DFT results

With transition-state theory on HSE06-D3(BJ)//r2SCAN+rVV10, we obtain for the reaction PCl3(g) → PCl2* + Cl* (dissociative adsorption) at the two atoms of one dimer (bare Si and bare Si) on (2×1)-reconstructed Si(001) slab with the remaining surface sites capped by Cl atoms (2.36 nm² surface cell) (remark: r2SCAN+rVV10 missed its lab check on barriers) a log10 of the rate of crossing the barrier in s⁻¹ (from the gas at 1 Torr, per free site, 1000 °C) of 4.4, a log10 of the rate constant of crossing the barrier in s⁻¹ (from the adsorbed state, 400 °C) of 11.4, a log10 of the rate constant of crossing the barrier in s⁻¹ (from the adsorbed state, 600 °C) of 11.9, a log10 of the rate constant of crossing the barrier in s⁻¹ (from the adsorbed state, 800 °C) of 12.1 and a log10 of the rate constant of crossing the barrier in s⁻¹ (from the adsorbed state, 1000 °C) of 12.3.
Calculations on Be-doped wurtzite ZnO with Be on 50% of cation sites (no applied stress, one SQS realization with cell contents Zn24Be24O48) with HSE06 on r2SCAN+rVV10 geometries (remark: this method missed its lab check) yield a calculated band gap (counting any defect levels) of 4.37 eV.
With r²SCAN, we obtain for a Ga atom (bonded to 4 O; 3.27 Å from the defect) at interstitial H (charge -1; as H on metal; nearest metals Zn at 1.7 Å, In at 1.9 Å, Zn at 3.2 Å, Ga at 3.3 Å and Ga at 3.3 Å) in In-Ga-Zn oxide (amorphous, 1:1:2 metal atomic ratio) (remark: not checked against measurements; a learned potential made the glass; usually not the lowest form at this charge; without the cell's charged background, about 0.2 eV higher per unit of positive charge; with the core hole its sign may differ) an initial-state Ga 1s binding-energy shift (relative to its element's mean in the defect-free film) of 0.09 eV and an initial-state Ga 1s binding-energy shift (relative to the same atom without the defect) of -0.19 eV.
Calculations on an R-type MoSe2 homobilayer switching from AbA BcB to AbA CaC stacking by interlayer sliding (layers pressed together at 4 GPa, registry given from bottom to top, anions as capital letters) with LDA (remark: not checked against measurements) yield a 2D elastic constant C11 of one layer of 124.4 N/m and a 2D elastic constant C12 of one layer of 26.0 N/m.
With r²SCAN, we obtain for a Ga atom (bonded to 4 O; 3.20 Å from the defect) at an O vacancy holding one H (charge +1; as H on metal; the missing O was bonded to 1 Ga and 3 Zn; nearest metals Ga at 1.8 Å, Zn at 1.9 Å, Zn at 2.9 Å, Zn at 3.1 Å and Ga at 3.3 Å) in a-InGaZnO4 (cooling rate 3 K/ps) (remark: not checked against measurements; a learned potential made the glass; includes a lasting rearrangement of the glass; without the cell's charged background, about 0.2 eV higher per unit of positive charge; with the core hole its sign may differ) an initial-state Ga 1s binding-energy shift (relative to its element's mean in the defect-free film) of 0.10 eV and an initial-state Ga 1s binding-energy shift (relative to the same atom without the defect) of -0.03 eV.
Calculations on ZrCl4 on α-quartz SiO2(0001) with 9.7 geminal silanols per nm² (0.70 intact molecules per nm²) with RPBE-D3//r2SCAN+rVV10 (remark: the same calculation in r2SCAN+rVV10 missed its lab check) yield an adsorption energy (negative if bound) of -0.70 eV.
With ωB97M-V//ωB97X-D3(BJ), we obtain for gaseous Cr(PF3)2 (name: bis(trifluorophosphine)chromium) a change in the cation's energy on relaxing from the neutral's geometry of -1.26 eV and a change in the anion's energy on relaxing from the neutral's geometry of -0.17 eV.
Calculations on the reaction Ti(CH3NCH2)(N(CH3)2)* → Ti(N(CH3)2)* + CH3NCH2* on Si-terminated TiSi(210) (axes b < c < a) with rev-vdW-DF2 (remark: this method missed its lab check; the saddle has no imaginary mode on a rigid slab) yield an activation barrier from the adsorbed reactant of 1.34 eV.
Calculations on migration of atomic hydrogen into the Mo(321) stepped surface (H coverage 10.8 nm⁻² (6 per cell), least strongly bound atom, lowest-energy adsorption site → lowest-energy subsurface site (depth ≤ 2.15 Å), others stay on the surface) with RPBE on rescaled rev-vdW-DF2 geometries (remark: not checked against measurements; a lower route may have been missed) yield an overall barrier (without zero-point energy) of 1.29 eV.
With rev-vdW-DF2//r2SCAN+rVV10, we obtain for the reaction Hf* + 4 F* + 4 HCl(g) → Hf vacancy + HfCl4(g) + 4 HF(g) at a top Hf atom (originally bonded to 6 F) on HfF4 surface with (100) orientation (surface unit cell of 1.52 nm²) (remark: r2SCAN+rVV10 missed its lab check on which materials etch) an overall reaction energy per atom removed of 3.53 eV.
Calculations on an M-phase (P21/c) Hf0.5Zr0.5O2 (-101) film with 8 layers of metal ions and vacuum on both sides (alternating Hf/Zr planes, 1 extra O in peroxide form per face per 35 Å² cell) with HSE06 on r2SCAN+rVV10 geometries (remark: this method missed its lab check; the k-mesh can miss a band edge) yield an ionisation energy (from the bulk band edge, face with the higher vacuum level) of 9.09 eV and an ionisation energy (from the bulk band edge, face with the lower vacuum level) of 7.83 eV.
Calculations on randomly placed interstitial N atoms in NiSi (Pnma) (6.2 per 100 lattice sites) with r2SCAN on PBEsol geometries (remark: a cell changed shape, which a film might not allow) yield a density of states at the Fermi level of 0.30 states/(eV atom).
Calculations on an individual Pt adatom on the bare Ta-terminated (0001) face of θ-phase TaN with rev-vdW-DF2 (remark: the same calculation in r2SCAN+rVV10 missed its lab check on metal adatoms) yield an adsorption energy from the free atom (negative if bound) of -7.364 eV.
With PBEsol (partly with r2SCAN force constants) + T-matrix and Boltzmann transport, we obtain for copper at an interstitial site in monoclinic gallium sesquioxide (N_defect = 1e20 cm^-3, charge state +1, free-carrier scattering omitted) (remark: the same calculation in r2SCAN missed its lab check on dopants that give free carriers; the defect's scattering is probably a little low) a mean phonon-defect scattering rate (1.5 THz) of 3.0 ns⁻¹, a mean phonon-defect scattering rate (2 THz) of 50 ns⁻¹, a mean phonon-defect scattering rate (3 THz) of 62 ns⁻¹, a mean phonon-defect scattering rate (4 THz) of 72 ns⁻¹ and a mean phonon-defect scattering rate (6 THz) of 82 ns⁻¹.
Calculations on 6.25 cat.% La + 6.25 cat.% Sc co-doped tetragonal HfO2 (P42/nmc) with compensating O vacancies on 3.12% of O sites (no applied stress, one SQS realization with cell contents Hf28La2Sc2O62) with r2SCAN+rVV10 (remark: this method missed its lab check; the tetragonal cell is distorted, and is tetragonal only on average) yield a mean static permittivity (at fixed strain) of 34.4, a lowest principal static permittivity (at fixed strain) of 24.2, a middle principal static permittivity (at fixed strain) of 32.8 and a highest principal static permittivity (at fixed strain) of 46.2.
With optB88-vdW//PBE0-D3(BJ), we obtain for the gas-phase reaction Al(N(CH3)2)2(MeCp) → Al(cyclo[C(CH2)CHCHCHCH])(N(CH3)2) + HN(CH3)2 (remark: the same calculation in ωB97M-V missed its lab check on main-group barriers; the saddle lies below the separated products) an activation enthalpy at 298 K (one step) of 125.8 kJ/mol.